Cs3GaP2 (P21/c, #14), Cd_Ga (site 1 of 2), 1/8 substitution
functional: AM05
remark: doubtful: it includes the strain energy of another functional's geometry
energy of substitution: 1.30 eV

Cs2Li3GaO4 (Ibam, #72), Mn_Li (site 2 of 2), 1/12 substitution
functional: DFT-r2SCAN
energy of substitution: 3.22 eV

In3Ga5Se4S4 (Pm, #6)
functional: HSE06+D3(BJ)
theoretical minimum direct band gap: 1.766 eV
orientationally averaged effective hole mass (harmonic average): 0.380 m₀

CaSn2O5 (Cmcm), neutral Sn vacancy, 48-atom cell
functional: DFT-r2SCAN
total spin moment per cell: 2 μ_B
largest on-site spin moment: 0.615 μ_B

6R-TaSe2, Na_Ta (site 1 of 2), 1/8 substitution
functional: rVV10
energy of substitution: 1.46 eV

Sn2Pt2SSe7 (Cm), sheet, 1 layer
functional: DFT-HSE06
remark: doubtful: it includes the strain energy of another functional's geometry
E_f: -0.46 eV per atom

LaGa3 (C2/m, #12), (001) surface, film 20.8 angstroms in thickness
functional: DFT-HSE06
theoretical E_gap: 0.00 eV

PtNi3 (C2/m, #12), (010) surface, film 7.8 angstroms in thickness
functional: mBEEF
work function Φ: 4.44 eV

NbP2 (C2/m, #12), (110) surface, film 12.0 angstroms in thickness
functional: optB86b-vdW
remark: doubtful: it includes the strain energy of another functional's geometry
E_surf: 1.86 J/m2

Co2Pt2NiAl5 (Amm2)
functional: DFT (LDA)
remark: doubtful: it includes the strain energy of another functional's geometry
E_f: -0.75 eV per atom

Pb5CdSe6 (C2/m, #12), (010) surface, film 19.1 angstroms in thickness
functional: DFT-PBEsol
theoretical E_gap: 0.49 eV

Mg3HgTe4 (P-43m, #215)
functional: PBEsol+D3
E_f: -0.62 eV per atom

TiVMoCo (P4mm, #99)
functional: DFT-PBEsol
remark: without LO-TO splitting
top zone-centre optical mode: 321 cm^-1

BaIr2BAs (I4mm, #107), P_As, 1/5 substitution
functional: vdW-DF-C09
mean density of states in a window of roughly ±0.4 eV centred on EF: 0.324 states/eV per atom

Ni4Au2Sn7 (C2/m, #12)
functional: vdW-DF3-opt1
mean density of states in a window of roughly ±0.4 eV centred on EF: 0.392 states/eV per atom

CaAg3Ga3 (P21/m, #11), (010) surface, film 8.7 angstroms in thickness
functional: OFR2
remark: doubtful: it includes the strain energy of another functional's geometry
E_surf: 0.85 J/m2

Cu2CdGeTe4 (I-42m, #121), Ni_Cd, 1/4 substitution
functional: MACE-MPA-0 (machine-learned potential)
energy of substitution: 0.95 eV

InGaSb2 (I-42d, #122), (110) surface, film 6.7 angstroms in thickness
functional: DFT-PBEsol
valence band maximum below the vacuum level: 4.63 eV

HfZrCoSi2 (I-4m2, #119)
functional: PBEsol+SOC
mean density of states in a window of roughly ±0.4 eV centred on EF: 0.806 states/eV per atom
largest on-site spin moment: 0.791 μ_B
max. abs. orbital moment on a single atom: 0.036 μ_B

In6P2As3Sb (Pmm2)
functional: LAK
effective mass of electrons: 0.05 m₀

RhSnS (P-1, #2), Se_S, 1/12 substitution
functional: DFT-PBEsol
energy of substitution: 0.27 eV

LuZnSn2 (P4/nmm), (100) surface, 6.4 Å film
functional: DFT-r2SCAN
work function Φ: 4.35 eV

LaScNi2Sn2 (P-3m1, #164), (10-10) surface, film 15.3 angstroms in thickness
functional: r2SCAN+SOC
remark: doubtful: it includes the strain energy of another functional's geometry
E_surf: 1.64 J/m2

InGaAlN3 (Cc), Cd substituting for In, 1 in 6
functional: DFT-r2SCAN
total spin moment per cell: 0.999 μ_B
largest on-site spin moment: 0.171 μ_B

Cs2K2Na4Te3Se (Pm)
functional: DFT-r2SCAN
ΔH_mix relative to CsKNa2Te2 (P21/m) and CsKNa2Se2 (P21/m): 11.33 meV per atom

RbLiWO4 (I-4, #82), (100) surface, film 14.4 angstroms in thickness
functional: DFT-HSE06
EA: 1.99 eV

Pt4Cu (I4/m, #87)
functional: MEAM (force field)
C44: 71.77 GPa
Hill-averaged Poisson ratio: 0.396
longitudinal sound speed in the polycrystalline material: 4.085 km/s
aggregate shear-wave velocity VS: 1.693 km/s
Debye temperature derived from elastic moduli: 233.6 K

Y2Pt2In (P4/mbm, #127), (100) surface, film 15.4 angstroms in thickness
functional: r2SCAN+SOC
remark: doubtful
mean density of states in a window of roughly ±0.2 eV centred on EF: 0.569 states/eV per atom

Mn2CoZn (P4mm), (110) surface, 4.0 Å film
functional: DFT-PBEsol
magnetic moment per atom: 1.87 μB/atom

Ce5Fe2B6 (R-3m, #166), neutral v_Ce (17-fold site), supercell of 52 atoms
functional: DFT-PBEsol
remark: doubtful: this method may have relaxed the cell to another structure than the given one
mean density of states in a window of roughly ±0.4 eV centred on EF: 1.179 states/eV per atom

Nb3Rh (Pm-3n, #223)
functional: DFT-r2SCAN
a-axis lattice constant: 5.148 Å
experimental value: a = 5.132 Å (W3O type (cP8), polycrystal, X-ray diffraction)

Ti2NbGe2 (P4/mbm, #127), neutral v_Ge, supercell of 40 atoms
functional: DFT-r2SCAN
average outward relaxation of the first-neighbor shell around the defect: -0.017 Å
greatest distance moved by any host atom: 0.141 Å